* orthorhombic ordered ScSe0.8S0.2 in Immm, neutral vacancy on the Sc sublattice (site 3 of 3), simulation box of 30 atoms: r2SCAN+SOC density of states within about 0.4 eV of the Fermi energy 0.556 states/eV per atom
* trigonal MgPb2S3 in P-3m1: hybrid DFT (HSE06) length of lattice vector a 4.022 angstrom, c lattice constant 10.06 angstrom, volumetric mass density 6.301 g cm⁻³, ⟨d_NN⟩ 2.819 angstrom, shortest interatomic distance 2.699 angstrom
* monoclinic WVMo2Se8 in Cm: rev-vdW-DF2 enthalpy of formation -0.65 eV atom⁻¹
* tetragonal CoPt2Cu in P4/mmm, (1 1 0) surface, 5.7 Å thick: hybrid DFT (HSE06) (remark: doubtful: the cells may be in different spin or electronic states, so their differences needn't come from the stated change) density of states within about 0.2 eV of the Fermi energy 0.327 states/eV per atom, spin polarisation of the electronic states near the Fermi level -29.04 %, maximum local spin moment 2.588 μB
* hexagonal perovskite BaNiO3, substitutional Fe impurity at the Ni site, substitution level 1/6: DFT (r2SCAN) length of lattice vector a 5.654 angstrom, c lattice constant 4.777 angstrom, mean dopant-site bond length (CN = 6) 1.869 angstrom, relative change in volume per atom 0.124 %
* V3P in Pm-3n: DFT (r2SCAN) length of lattice vector a 4.605 angstrom, volumetric mass density 6.252 g cm⁻³, ⟨d_NN⟩ 2.370 angstrom, mean interatomic distance between phosphorus and its 12 nearest neighbouring atoms 2.574 angstrom
* trigonal ScCuSe2 in P3m1, (11-20) surface, 15.5 Å thick: DFT (r2SCAN) surface energy γ 0.59 J/m2
* Hf2TiVO8 in Pmmm, neutral O vacancy (next to 2 Hf and 1 V), 36-atom cell: DFT (r2SCAN) net spin magnetic moment per cell 5 μB, maximum local spin moment 1.417 μB